DFT results

DFT-HSE06 run on ordered Hf0.5Zr0.5O2 (Pc, No. 7), substitutional Al on the Hf site next to substitutional Si on the Hf site, polar orthorhombic phase, Hf and Zr in alternate (001) planes, charge 0, spin 1/2, about C1 symmetry, nucleus: O with 2 Hf at 2.04 to 2.13 Å and 1 Zr at 2.15 Å, 4.85 Å from the atom with the most spin (remark: a lower, rearranged state exists) finished: principal ¹⁷O hyperfine value (smallest in size) = -0.59 MHz, principal ¹⁷O hyperfine value (middle in size) = -0.71 MHz, principal ¹⁷O hyperfine value (largest in size) = -8.89 MHz, core-polarization part of the isotropic ¹⁷O hyperfine coupling = 2.22 MHz
DFT-HSE06 run on α-Al2O3 (R-3c, No. 167), substitutional Zn on the Al site next to a Cu interstitial defect, charge +1, spin 1/2, about C1 symmetry, nucleus: O with 3 Al at 1.84 to 1.96 Å, 1 Cu at 2.09 Å and 1 Zn at 2.11 Å, 2.09 Å from the atom with the most spin finished: principal ¹⁷O hyperfine value (smallest in size) = 2.83 MHz, principal ¹⁷O hyperfine value (middle in size) = 4.45 MHz, principal ¹⁷O hyperfine value (largest in size) = 4.80 MHz, core-polarization part of the isotropic ¹⁷O hyperfine coupling = -0.48 MHz
DFT-HSE06 run on alpha-quartz GeO2, substitutional F on the O site next to substitutional Hf on the Ge site, charge 0, spin 1/2, about C1 symmetry, nucleus: O with 2 Ge at 1.74 to 1.75 Å, 3.37 Å from the atom with the most spin (remark: this charge is never the stable one) finished: principal ¹⁷O hyperfine value (smallest in size) = -10.4 MHz, principal ¹⁷O hyperfine value (middle in size) = -10.4 MHz, principal ¹⁷O hyperfine value (largest in size) = -13.6 MHz, core-polarization part of the isotropic ¹⁷O hyperfine coupling = 0.48 MHz
DFT-HSE06 run on monoclinic Ga2O3, substitutional C on the O site next to substitutional Mg on the Ga site, charge 0, spin 1/2, on the O site with 3 Ga at a mean 1.91 Å and the Ga site with 6 O at a mean 2.00 Å, about C1 symmetry, nucleus: O with 3 Ga at 1.82 to 2.00 Å, 2.74 Å from the atom with the most spin finished: principal ¹⁷O hyperfine value (smallest in size) = -17.3 MHz, principal ¹⁷O hyperfine value (middle in size) = -17.7 MHz, principal ¹⁷O hyperfine value (largest in size) = -31.0 MHz, core-polarization part of the isotropic ¹⁷O hyperfine coupling = 3.16 MHz
DFT-HSE06 run on cubic Y2O3 (Ia-3, No. 206), substitutional Si on the Y site next to a H interstitial defect, charge +1, spin 1/2, on the Y site with 6 O at a mean 2.28 Å, about C1 symmetry, nucleus: O with 1 Si at 1.67 Å and 3 Y at 2.34 to 2.63 Å, 1.67 Å from the atom with the most spin (remark: this charge is never the stable one) finished: principal ¹⁷O hyperfine value (smallest in size) = -52.5 MHz, principal ¹⁷O hyperfine value (middle in size) = -53.3 MHz, principal ¹⁷O hyperfine value (largest in size) = -89.9 MHz, core-polarization part of the isotropic ¹⁷O hyperfine coupling = 9.01 MHz
DFT-HSE06 run on periclase (MgO), substitutional S on the O site, charge +3, spin 1/2, about C1 symmetry, nucleus: O with 6 Mg at 2.12 to 2.28 Å, 2.51 Å from the atom with the most spin (remark: this charge is never the stable one) finished: principal ¹⁷O hyperfine value (smallest in size) = 14.3 MHz, principal ¹⁷O hyperfine value (middle in size) = 15.0 MHz, principal ¹⁷O hyperfine value (largest in size) = -161 MHz, core-polarization part of the isotropic ¹⁷O hyperfine coupling = 49.9 MHz
DFT-HSE06 run on monoclinic HfO2, substitutional Nb on the Hf site next to the O self-interstitial, charge -2, spin 1/2, about C1 symmetry, nucleus: O with 2 Hf at 2.02 to 2.10 Å and 1 Nb at 2.05 Å, 2.05 Å from the atom with the most spin finished: principal ¹⁷O hyperfine value (smallest in size) = -6.16 MHz, principal ¹⁷O hyperfine value (middle in size) = 7.27 MHz, principal ¹⁷O hyperfine value (largest in size) = 7.58 MHz, core-polarization part of the isotropic ¹⁷O hyperfine coupling = 2.03 MHz
DFT-HSE06 run on m-ZrO2, substitutional Si on the Zr site next to a missing O atom, charge +1, spin 1/2, on the O site with 3 Zr at a mean 2.09 Å, about C1 symmetry, nucleus: O with 4 Zr at 2.12 to 2.34 Å, 2.12 Å from the atom with the most spin (remark: this charge is never the stable one) finished: principal ¹⁷O hyperfine value (smallest in size) = -7.11 MHz, principal ¹⁷O hyperfine value (middle in size) = -7.27 MHz, principal ¹⁷O hyperfine value (largest in size) = -12.3 MHz, core-polarization part of the isotropic ¹⁷O hyperfine coupling = 0.97 MHz
DFT-HSE06 run on tetragonal SrTiO3, substitutional Al on the Ti site next to a H interstitial defect, charge +1, spin 1/2, about C1 symmetry, nucleus: O with 1 Al at 1.89 Å, 1 Ti at 2.17 Å and 2 Sr at 2.67 to 2.81 Å, with the most spin (remark: some of the distortion may be the host's own) finished: principal ¹⁷O hyperfine value (smallest in size) = 34.0 MHz, principal ¹⁷O hyperfine value (middle in size) = 34.6 MHz, principal ¹⁷O hyperfine value (largest in size) = -210 MHz, core-polarization part of the isotropic ¹⁷O hyperfine coupling = 69.9 MHz
DFT-HSE06 run on rutile TiO2 (P42/mnm), Hg on Ti's site, charge -1, spin 1/2, about Ci symmetry, nucleus: O with 2 Ti at 1.83 to 1.86 Å and 1 Hg at 2.31 Å, 2.31 Å from the atom with the most spin, mean of 2 alike (remark: this charge is never the stable one) finished: principal ¹⁷O hyperfine value (smallest in size) = 4.40 MHz, principal ¹⁷O hyperfine value (middle in size) = 4.57 MHz, principal ¹⁷O hyperfine value (largest in size) = -8.80 MHz, core-polarization part of the isotropic ¹⁷O hyperfine coupling = 3.78 MHz
DFT-HSE06 run on c-Si, substitutional Se next to an O interstitial defect, charge +1, spin 1/2, about Cs symmetry, nucleus: O with 2 Si at 1.60 to 1.64 Å, part of the defect, 3.86 Å from the atom with the most spin (remark: probably depends on the cell's size) finished: principal ¹⁷O hyperfine value (smallest in size) = 0.56 MHz, principal ¹⁷O hyperfine value (middle in size) = 0.59 MHz, principal ¹⁷O hyperfine value (largest in size) = -2.32 MHz, core-polarization part of the isotropic ¹⁷O hyperfine coupling = 0.73 MHz
DFT-HSE06 run on cubic diamond (C), substitutional Be next to substitutional O, charge +1, spin 1/2, about Cs symmetry, nucleus: O with 3 C at 1.59 to 1.61 Å and 1 Be at 1.64 Å, part of the defect, 2.73 Å from the atom with the most spin finished: principal ¹⁷O hyperfine value (smallest in size) = 1.25 MHz, principal ¹⁷O hyperfine value (middle in size) = 4.90 MHz, principal ¹⁷O hyperfine value (largest in size) = 5.37 MHz, core-polarization part of the isotropic ¹⁷O hyperfine coupling = 0.98 MHz